We ran DFT-r2SCAN on Cuᵢ⁰ in CaMg₂S₃ (calcium magnesium sulfide) (#164) (24-atom host supercell) and found that its largest shift of a host atom is 0.378 Å.
We ran PET-MAD-S 1.6 (machine-learned potential) on Al₃AsSb₂ (#186) and found that its formation energy is -0.33 eV per atom.
We ran DFT-r2SCAN on V_Cs⁰ in CsH₆AsC₂Se₂ (#15) (48-atom host supercell) and found that its net spin moment of the cell is 1 μB and its largest spin moment on one atom is 0.104 μB.
We ran DFT-PBEsol on V_N⁰ in U₂AsN₂ (#164) (supercell size: 30 atoms, reference: pure elements) and found that its formation energy is 3.71 eV.
When the Sc₂CoSiGe(010) surface (#12) (3.9 Å slab) is calculated with GAM (remark: doubtful: it includes the strain energy of another functional's geometry), the surface energy is 2.02 J/m².
We ran DFT-HSE06 on the D03 Ta₃W(110) surface (6.9 Å slab) and found that its density of states within about 0.2 eV of the Fermi level is 0.953 states/eV per atom.
When the (001) surface of RbZnI3 (C2/m) (5.8 Å film) is calculated with DFT-PBEsol, the electron affinity is 2.34 eV.
We ran r2SCAN+rVV10 on Cs₂CuMnI₃Cl₃ (#42) and found that its formation energy is -1.48 eV per atom.
We ran DFT-PBEsol on the (100) surface of Pd5Te (Cmmm) (8.1 Å film) and found that its surface energy is 1.41 J/m².
We ran DFT-PBEsol on ScTi₂N₃ (scandium titanium nitride) (#71) and found that its formation energy is -1.99 eV per atom.
When Li_Mn in MnAl₆ intermetallic (#63) (1 out of 4) is calculated with optPBE-vdW, the density of states within about 0.4 eV of the Fermi level is 0.388 states/eV per atom.
We ran DFT-HSE06 on F_O in a sheet of H₂P₂ZrO₆ (1 out of 18) and found that its substitution energy is 2.56 eV.
We ran HSE06+D3(BJ) on Br_Cl in Hg₃As₂Cl₂ (#2) (1 out of 10) and found that its calculated widest gap near the Fermi level is 1.138 eV and its calculated gap between filled and empty levels is 1.138 eV.
When Heusler DyPd₂Sn is calculated with DFT-HSE06, the net magnetic moment is 1.29 μB per atom.
When Pt_Al (next to 6 Al and 8 Ru) in Ru₂Al₃ intermetallic (#139) (doped with 6.67% platinum) is calculated with mBEEF, the density of states within about 0.4 eV of the Fermi level is 0.229 states/eV per atom.
When Hᵢ⁰ in Y₆BiP₂Te₃ (#2) (supercell size: 36 atoms, reference: pure elements) is calculated with DFT-HSE06 (remark: doubtful: it includes the strain energy of another functional's geometry), the formation energy is 0.05 eV.
We ran DFT-HSE06 on the perite PbBiO₂Cl(110) surface (5.1 Å slab) and found that its mean distance to the nearest neighbour is 2.289 Å, its distance between the film's outermost nuclei is 3.360 Å and its shortest distance between two atoms is 2.152 Å.
We ran DFT-PBEsol on Ir_W (12-fold site) in A15 W (1 out of 32) and found that its density of states within about 0.4 eV of the Fermi level is 0.498 states/eV per atom.
We ran r2SCAN+SOC on CuPd₆AuSn₄ intermetallic (#164) and found that its density of states within about 0.4 eV of the Fermi level is 0.342 states/eV per atom.
When Hf_Nb in NbNiB (niobium nickel boride) (#189) (1 out of 9) is calculated with SevenNet-0 (machine-learned potential), the substitution energy is -0.48 eV.
When a sheet of TiTe (P4/nmm) (1 layer) is calculated with DFT-r2SCAN, the calculated band gap is 0.00 eV.
We ran r2SCAN-L on Rb₃KH₄ (rubidium potassium hydride) (#221) and found that its calculated widest gap near the Fermi level is 2.932 eV and its calculated gap between filled and empty levels is 2.932 eV.
When Zr₆Al₂InN₃ (zirconium aluminum indium nitride) (#63) is calculated with DFT-r2SCAN, the density of states within about 0.4 eV of the Fermi level is 0.374 states/eV per atom and the energy of mixing from Zr2InN and Zr2AlN in the P63/mmc structure is 6.092 meV/atom.
We ran DFT-r2SCAN on Al_Mg (11-fold site) in β′-Mg₉Si₅ (1 out of 18) and found that its lattice constant a is 7.110 Å, its lattice constant c is 12.25 Å, its mean distance from the doped site to its 11 nearest neighbours is 3.038 Å and its change in volume per atom is -0.953 %.
We ran DFT-PBEsol on Ba₂Pb₆Se₅S₃ (#139) and found that its hole mass (harmonic mean over directions) is 0.134 m_e.
When the (001) surface plane of KInS (potassium indium sulfide) (#63) (6.0 Å slab) is calculated with DFT-PBEsol, the ionization potential is 3.94 eV.
We ran SevenNet-l3i5 (machine-learned potential) on Cs₃K₂NaAs₂ (cesium potassium sodium arsenide) (#12) and found that its elastic Debye temperature is 123.1 K.
We ran DFT-r2SCAN on Zn_As (site 1 of 3) in Ba₂AuCu₃As₄ (barium gold copper arsenide) (#21) (1 out of 12) and found that its density of states within about 0.4 eV of the Fermi level is 0.337 states/eV per atom.
When Cᵢ⁰ in HfZrCS (#164) (supercell size: 32 atoms, reference: pure elements) is calculated with DFT-PBEsol, the formation energy is 3.18 eV.
We ran DFT-r2SCAN on Cl_S (next to 1 Ag, 2 Y and 1 Zr) in YAgZrS₄ (yttrium silver zirconium sulfide) (#74) (1 out of 16) and found that its calculated widest gap near the Fermi level is 1.027 eV and its calculated gap between filled and empty levels is 0.000 eV.
We ran mBEEF on BiSF (P3m1) (remark: doubtful: it includes the strain energy of another functional's geometry) and found that its formation energy is -1.21 eV per atom.
We ran MACE-MPA-0 (machine-learned potential) on Cu_Ti⁰ in HfTiCu₂Ge₄ (hafnium titanium copper germanide) (#99) (supercell size: 32 atoms, reference: pure elements) and found that its formation energy is 2.56 eV.